Simulation summary

When a cell of 16 MgO formula units in the NaCl structure with 4 Cd substituting for Mg (single stress-free SQS cell, P1) is calculated with DD-PBE0 on r²SCAN+rVV10 geometries (remark: not checked against measurements), the calculated VBM–CBM gap is 4.4 eV.
We ran RPBE//rev-vdW-DF2 on Ru(CO)5 adsorbed on Ru(0001) (remark: the same calculation in rev-vdW-DF2 missed its lab check; a ligand is bound by another atom than usual; some starts fell apart, so it may be short-lived) and found that its ΔE_ads (negative for stable adsorption) is -2.15 eV and its formation energy (reference phases: Ru(s), CH4(g), H2O(g), H2(g)) is 8.26 eV.
When the etch step (*O)3Si(OH) + HCl(g) → (*O)2SiCl(OH) + *OH (HCl breaking the Si-O back bond) on α-quartz SiO2(10-10) with 7.6 vicinal silanols per nm² (1.31 nm² cell) is calculated with HSE06-D3(BJ)//r²SCAN+rVV10 with a CCSD(T) cluster correction (remark: not checked against measurements), the adsorption energy of the pre-reaction complex (negative if exothermic) is -0.39 eV and the E_rxn (product minus isolated reactants) is 1.22 eV.
When CH3 adsorbed on Al-terminated Al3Ti(110) precovered with 10.0 Cl per nm² (1.4 nm² cell) is calculated with rev-vdW-DF2 (remark: the surface itself rearranges; the layer rearranges into a lower form than its reference; an adsorbed state may be short-lived; may include a further rebuilding of the surface), the adsorbate net charge from Bader charge analysis is -0.67 e, the work function change upon adsorption, ΔΦ is 0.09 eV and the ω_max of the adsorbate (harmonic) is 3044 1/cm.
When the recoil ejection of F from the surface of initially bare Al(110), then modified (added F: 6.7 per nm²) (kick along the outward normal to the F atom, which has 1 F-Al bond to the surface and is outermost, 0.90 nm² cell at 0 K, one trajectory after a recoil of 8.173 eV) is calculated with r²SCAN molecular dynamics, the force on fluorine directed back towards the surface at 6.17 fs is 4.53 eV/Å, the force on fluorine directed back towards the surface at 13.52 fs is 3.62 eV/Å, the force on fluorine directed back towards the surface at 21.04 fs is 2.66 eV/Å, the force on fluorine directed back towards the surface at 32.37 fs is 1.32 eV/Å, the force on fluorine directed back towards the surface at 46.26 fs is 0.46 eV/Å and the force on fluorine directed back towards the surface at 59.25 fs is 0.27 eV/Å.
When V_O in amorphous Ga-Zn-O (Ga:Zn = 1:1 at. ratio) (realization no. 4 of the 162-atom cell) is calculated with HSE06 (relaxed in HSE06) + transition-state theory with r²SCAN prefactors (remark: a learned potential made the glass; not checked against measurements; corrected for the glass's own relaxation), the log10 D (cm²/s) at 100 °C, q = +2 is -25.4 and the log10 D (cm²/s) at 200 °C, q = +2 is -20.4.
We ran r²SCAN+rVV10 on the band of the symmetric Rh-C stretch of CH bonded to two C and Rh (mixed with the skeletal bend at CH bonded to two C and Rh; 2 modes per cell) at the reacting site before the step C5H5* + H* → CpH (earlier: CpH dissociates at a bond to H) on clean Rh(111) (in-plane cell area of 1.0 nm²) (remark: such values missed their lab check in r2SCAN+rVV10) and found that its position of the band's lowest-lying mode in the harmonic approximation is 355 1/cm and its harmonic wavenumber of the highest mode in the band is 375 1/cm.
When an ordered alloy with lanthanum at a site fraction x = 1/16 on the copper sublattice of copper (space group Fm-3m) (neutral Cu15La cell of space group Im-3m, uniaxial tension along [110], other stress components relaxed) is calculated with PBEsol, the true tensile stress at 6.2% strain is 1.75 GPa and the true tensile stress at 7.5% strain is 1.55 GPa.
When the reaction MgCl* + F* + HCl(g) → MgCl2* + HF(g) at a top Mg atom (originally bonded to 3 O and 3 F) on fluorinated MgO(111), with 13.1 F per nm² (surface area of 1.22 nm² per cell) is calculated with r²SCAN+rVV10 (remark: not checked against measurements; a state may be metastable), the reaction energy of ligand uptake is 0.87 eV.
When Au solute in divanadium nitride (space group P-31m) (chemical potentials bounded by the elemental phases or spontaneous vacancy formation, competing compounds not considered) is calculated with optB86b-vdW on r²SCAN geometries (remark: not checked against measurements), the equilibrium interstitial diffusion activation energy Q in the V-rich limit, measured from its lowest-energy site is 3.86 eV and the equilibrium interstitial diffusion activation energy Q in the N-rich limit, measured from its lowest-energy site is 5.50 eV.
We ran harmonic transition-state theory on RPBE//rev-vdW-DF2 on *BH2OCH(CH2N(CH3)2)(CH3) → *BHOCH(CH2N(CH3)2)(CH3) + *H over Ni(111) (remark: a lower, chelated state may have been missed) and found that its log10 k_f(200 °C) in s⁻¹ is 13.0, its log10 k_f(300 °C) in s⁻¹ is 13.1 and its log10 k_f(400 °C) in s⁻¹ is 13.1.
We ran r²SCAN ΔSCF on r²SCAN+rVV10 geometries on an O atom (in a molecule with no bond to the surface; bonded to C; accepting 2 H bonds from O) of intact adsorbed tBuCOOH on hydroxyl-covered (0001) face of alpha-Al2O3 bearing 15.3 bridged OH groups per square nanometre (surface concentration Γ = 0.73 nm⁻²) and found that its O 1s binding energy (referenced to the vacuum level of the adsorbate-free surface, calibrated to one measured line) is 536.38 eV, its oxygen 1s core-electron binding energy shift (ΔCEBE) from the same level in the substrate is 2.14 eV, its ΔBE_initial(O 1s) vs. substrate peak is 1.55 eV and its core-hole screening contribution to the O 1s BE shift relative to the substrate signal is 0.59 eV.
We ran ωB97M-V/C-PCM//B3LYP-D4 on Zn-Se bond oxidation in an aqueous medium with H2O2 as the oxidizing agent (ZnSe represented by a Zn(OH)(H2O)2-SeH cluster) (stepwise oxidative pathway, 1 M etchant, 3 added explicit waters) (remark: this method missed its lab check; the change with temperature is unreliable; probably too high, as this functional overestimates saddles with a long O-O bond; the metal has fewer neighbors than in many solids, so may react far more easily than its film; the metal may hold too few waters; ωB97M-V's barriers on metals are below measured ones) and found that its log10 of the pseudo-first-order Eyring rate constant per bond in s⁻¹ at 80 °C and 1 mol/L etchant is -5.0.
We ran r2SCAN on P-doped GaSb (F-43m, 5.5×10²⁰ cm⁻³, 3.12% of Sb sites substituted) (periodically repeated neutral dopants, r2SCAN+rVV10 lattice constants of the pristine host, site symmetry -43m) (remark: not checked against measurements) and found that its mean NN distance d_NN of P is 2.436 angstrom, its distance of P from the ideal lattice position is 0.00 angstrom and its average first-shell distance around the replaced atom in the undoped lattice is 2.643 angstrom.
We ran r²SCAN ΔSCF on r²SCAN+rVV10 geometries on a surface Ga atom (bonded to 3 O, and to N of the adsorbate; 0.2 Å below the adsorbate-free surface's top heavy atom; one of 2 alike) beside the adsorbed product of the step Hf(NMe2)4 → Hf(NMe2)3* + NMe2* on pristine β-Ga2O3(010) (surface concentration Γ = 0.73 nm⁻²) (remark: its lab check passed, but had no case like this; the surface is metastable, as it has a lower form; its calibration, in a metal, may not carry over; the product may have lower forms) and found that its Ga 2p3/2 binding energy (referenced to the vacuum level of the adsorbate-free surface, calibrated to one measured line) is 1123.21 eV.
We ran HISS on V_O defect in the interface region of GeO2 on Ge(001) (1.9 Å into the amorphous GeO2 from interface 1, total charge 0, reaction: Ge-Ge + HF → Ge-F + H-Ge) (remark: one path at one site in one model; the products have a lower arrangement; not checked against measurements) and found that its final-state energy relative to the isolated neutral site and gas-phase HF is 0.23 eV.
We ran r²SCAN+rVV10 on the reaction Si(SiH3)4(g) + H* → Si(SiH3)3* + SiH4(g) (exchange with a surface group; the two bonds swap partners) at a surface Si atom on H:Si(001)-2×1 (in-plane supercell area of 2.36 nm²) (remark: not checked against measurements) and found that its E_a (from the adsorbed state) is 2.65 eV, its saddle-point energy relative to the reactant asymptote is 2.12 eV, its E(TS) − E(adsorbed products) is 2.68 eV and its overall E_a (max. rise from any state to a later state, incl. desorption) is 2.65 eV.
We ran r²SCAN+rVV10 on the reaction P-O + HCl → P-Cl + H-O of one molecule with one P-O bond in BPSG with an atomic ratio B:P:Si = 3:2:14 (modeled as Si28B6P4O75) (at a single typical bond 1.56 Å long, where the attacked phosphorus has 4 P–O bonds and the leaving oxygen has 1 O–P and 1 O–Si bonds 138° apart) (remark: this method missed its lab check on reaction energies; the glass is a bond-switching model) and found that its Δ_rE relative to the infinitely separated molecule and glass, negative if exoergic is 0.55 eV.
We ran r²SCAN ΔSCF on r²SCAN+rVV10 geometries on an Al atom (in C2H6Al; bonded to 2 C, and to F and O of the surface) of reacted AlMe2Cl (split into C2H6Al (on F, O and Zn) and Cl (on Zn)) on fluorinated wurtzite ZnO(10-10) slab, 11.9 F per nm² (surface concentration Γ = 0.75 nm⁻²) (remark: its lab check passed, but had no case like this; the surface is metastable, as it has a lower form; its calibration, in a metal, may not carry over; other products may be lower) and found that its Al 2p3/2 binding energy (referenced to the vacuum level of the adsorbate-free surface, calibrated to one measured line) is 80.01 eV.
We ran ωB97X-V on the reactant complex of the gas-phase ligand exchange MoO2(acac)2 + Al(CH3)2Cl → MoO2(acac)Cl + Al(acac)(CH3)2 (singlet; acac: acetylacetonate) and found that its Al-O bond distance (bond that forms during the reaction) is 3.50 angstrom and its Al-O Mayer bond order (bond formed by the reaction) is 0.00.
When Mg,Ta-codoped polar orthorhombic Hf0.5Zr0.5O2 (Pca2₁) with 3.12% Mg and 6.25% Ta on the cation sites (zero stress, single Zr15Hf14Ta2MgO64 SQS, lowest-energy unconstrained switching path found, 32 f.u. reversed) is calculated with LDA (remark: not checked against measurements), the activation barrier for ferroelectric switching is 49.3 meV per formula unit.
We ran HSE06 on a Si atom (bonded to 1 O at 1.67 Å, 1 Si at 2.38 Å and 1 Ge at 2.43 Å; 1.4 Å from the defect's centre; 0.6 Å into the Si0.5Ge0.5 from the interface) at an O vacancy (charge 0; 0.2 Å into the Si0.5Ge0.5 from the interface) in a stack of SiO2/Si0.5Ge0.5(001) strained to Si (remark: one small model of the interface; the alloy is an ordered stand-in) and found that its ground-state IAO charge of Si is 0.58 e.
We ran r²SCAN with semicore states on a Ga atom (bonded to 4 O at 1.84 to 1.88 Å) in amorphous 5:1:3 indium-gallium-zinc oxide (quenched, defect-free, sample ID 5) (remark: such values missed their lab check; a learned potential made the glass) and found that its quadrupole interaction constant C_Q of the ⁷¹Ga nucleus is 9.7 MHz.
We ran r²SCAN on HSE06 geometries on the (Be_B + Be_B) complex in h-boron nitride (in the +1 charge state with spin 3/2, roughly C1 point symmetry, at the measured lattice) and found that its summed spin population Σρ(B) is -0.13 electrons, its summed spin population Σρ(Be) is 0.01 electrons and its summed spin population Σρ(N) is 3.12 electrons.
We ran r2SCAN on an O atom (bonded to 3 Ga; 2.96 Å from the defect) at an O vacancy holding one H (charge +1; as H on metal; the missing O was bonded to 1 In and 2 Ga; nearest metals Ga at 1.7 Å, In at 2.2 Å, Ga at 2.4 Å, In at 3.2 Å and Ga at 3.6 Å) in amorphous oxide of In and Ga in the atomic ratio 1:2 (remark: not checked against measurements; a learned potential made the glass; without the cell's charged background, about 0.2 eV higher per unit of positive charge; with the core hole its sign may differ) and found that its initial-state chemical shift of the O 1s binding energy from its mean in the defect-free film is -0.04 eV and its initial-state O 1s core-level shift (CLS) from the same atom's binding energy in the pristine structure is 0.10 eV.
We ran G0W0@ωB97X-D3(BJ)//ωB97X-D3(BJ) on gaseous C3H6 (name: propene) and found that its binding energy of occupied level 1, counted from the highest, with levels of like energy grouped is 10.0 eV, its binding energy of occupied level 2, counted from the highest, with levels of like energy grouped is 12.7 eV, its binding energy of occupied level 3, counted from the highest, with levels of like energy grouped is 13.5 eV, its binding energy of occupied level 4, counted from the highest, with levels of like energy grouped is 14.7 eV, its binding energy of occupied level 5, counted from the highest, with levels of like energy grouped is 14.8 eV and its binding energy of occupied level 6, counted from the highest, with levels of like energy grouped is 16.2 eV.
We ran HSE06 on H_i in cubic gallium phosphide (M_tot = 1 μ_B at q = 0, M_tot = 0 μ_B at q = -1, metastable state at q = 0) (remark: one charge is never the lowest (negative U); from an extrapolated curve; such barriers missed their lab check, and real ones can be far lower) and found that its classical hole capture barrier at charge -1 from the configuration coordinate diagram is 0.06 eV.
We ran harmonic transition-state theory on r²SCAN+rVV10//rev-vdW-DF2 on the reaction Co(Me-amd)2* → Co(Me-amd)* + Me-amd* on Co/Si-terminated CoSi(100) precovered with 6.4 Cl per nm² (1.56 nm² cell, Me-amd: N,N'-dimethylacetamidinate) (remark: the same calculation in rev-vdW-DF2 missed its lab check on clean surfaces' barriers; the energy of spin polarization is rev-vdW-DF2's; the barrier may be far too high, as the path may not begin at the reactant's lowest pose; no saddle, and the path may rise further; the slab's lower magnetic state isn't used; may be too fast, as any rise to the separated fragments isn't counted; may be bound too weakly, as this method favours another spin; DFT didn't follow the whole path) and found that its log10 k_f(200 °C) in s⁻¹ is 6.9, its log10 k_f(300 °C) in s⁻¹ is 8.0 and its log10 k_f(400 °C) in s⁻¹ is 8.8.
When SnO2:I (P42/mnm, 2.08% of the O sublattice, [I] = 1.1×10²¹ cm⁻³) (periodic neutral dopants, r2SCAN lattice of the undoped material, dopant site symmetry m, SOC not included) is calculated with r2SCAN (remark: not checked against measurements; another form is close in energy, and other methods may prefer it), the energy of the lowest VBM-derived level in the doped crystal relative to the undoped VBM is -0.146 eV, the spectral weight (SW) of the lowest of the levels split from the top of the valence band is 60 %, the shift of the second-lowest VBM sublevel (doped − undoped) is 0.039 eV, the spectral weight (SW) of the second lowest of the levels split from the top of the valence band is 13 %, the doping-induced shift of the third-lowest split valence band edge level is 0.225 eV and the weight of the third-lowest level split from the VBM is 15 %.
When an interfacial Si dangling bond (O₂Si back-bonds) at the Si(111)/SiO2 interface (1.4 Å into the amorphous SiO2 from interface 1, total charge 0, reaction: Si• + H2 → Si-H + H) is calculated with HSE06 (remark: one path at one site in one model; an end point may not be fully relaxed; this method missed its lab check), the asymptotic reaction energy (separated reactants to separated products) is 0.71 eV.
When three-coordinated Si bonded to one Ge, one O and one Si near the interface of HfO2/SiO2 on Si0.5Ge0.5(001) biaxially strained to Si (0.7 Å into the Si0.5Ge0.5 from interface 1, the upper (001) face of Si0.5Ge0.5 against SiO2, total charge 0, reaction: Si• + HCl → Si-Cl + H) is calculated with RPBE (remark: one path at one site in one model; not checked against measurements), the asymptotic reaction energy (separated reactants to separated products) is 1.31 eV.
We ran r2SCAN on an O atom (bonded to 2 In and 1 Ga; 3.83 Å from the defect) at interstitial H (charge +1; as a hydroxyl; nearest metals In at 2.4 Å, In at 2.6 Å, In at 2.7 Å, Ga at 2.8 Å and Ga at 2.8 Å) in amorphous 4:1:1 indium-gallium-zinc oxide (remark: not checked against measurements; a learned potential made the glass; includes a lasting rearrangement of the glass; without the cell's charged background, about 0.2 eV higher per unit of positive charge; with the core hole its sign may differ) and found that its initial-state chemical shift of the O 1s binding energy from its mean in the defect-free film is 0.23 eV and its initial-state O 1s core-level shift (CLS) from the same atom's binding energy in the pristine structure is -0.09 eV.